## AlMoO$_3$ (space group P6$_3$/mmc)
r²SCAN+U results
theoretical density: 5.37 g/cm³
ΔE vs. competing phases: 16 meV/atom

## Cs$_2$CuSb (space group P4$_2$/m)
DFT-r2SCAN results
average volume per atom: 41 Å³/atom

## NaTa2BS2 (space group R-3m), no spin
DFT-r2SCAN results
formation energy: -1.2 eV atom⁻¹

## Al$_4$CePt$_4$ (space group Cmme)
DFT-PBEsol results
log₁₀(T$_K$/K): 1.7
fraction of time with no 4f electrons on Ce within the Kondo model: 3 %
4f hybridization strength averaged over the 3 eV below the Fermi level: 78 meV

## Mg$_4$O$_5$Zn (space group C2/m)
r²SCANh results
calculated band gap E$_g$: 5.3 eV

## BiLiNa$_4$ (space group R3m)
r²SCAN+rVV10 results
magnetic moment per atom: 0.0 Bohr magnetons per atom

## Hg$_3$O$_7$Sr$_4$ (space group R$\bar{3}$m)
DFT-r2SCAN results
bulk modulus B: 68 GPa

## BiN$_2$ThU (space group P4/nmm)
DFT-r2SCAN results
remark: the magnetic order is undecided
site magnetic moment (max.): 1.52 μ_B
μ_0M_s: 0.18 T
absolute spin polarisation at the Fermi level: 61 %
energy of the lowest non-ferromagnetic order relative to the ferromagnetic state: 2 meV per magnetic atom

## CaEuO2 (space group R-3m)
DFT-r2SCAN results
bulk modulus B: 109 GPa

## SrFeO$_3$ (strontium ferrate(IV)) (space group C2/m)
DFT-r2SCAN results
average volume per atom: 12 Å³/atom

## BN (boron nitride) (space group R3m)
DFT-r2SCAN results
static relative permittivity: 7
experiment: BN (phase not stated): static permittivity = 7.1 (298 K, from infrared measurement)

## FeLi$_3$N$_3$Zr (space group R3m)
DFT-r2SCAN results
theoretical density: 4.42 g/cm³
ΔE vs. competing phases: 119 meV/atom
cohesive energy: 4.54 eV atom⁻¹
total DOS at the Fermi energy: 0.10 per eV per atom

## CsAs3F10 (space group Cm), compare: mixture
DFT-PBE results
PBE-optimized volume: 22.93 Å³/atom
formation energy ΔE$_f$ at the Perdew–Burke–Ernzerhof level: -2.254 eV atom⁻¹

## C$_2$NiRb$_2$ (space group P$\bar{3}$m1)
r²SCAN+rVV10 results
shear modulus: 16 GPa
modulus of elasticity: 42.1 GPa

## MgSiPoTe4 (space group I-4)
r²SCAN+rVV10 results
theoretical density: 5.60 g/cm³
ΔE vs. competing phases: 21 meV/atom
cohesive energy: 3.05 eV atom⁻¹

## GePtTh (space group P6$_3$mc)
DFT-PBE results
average volume per atom: 22 Å³/atom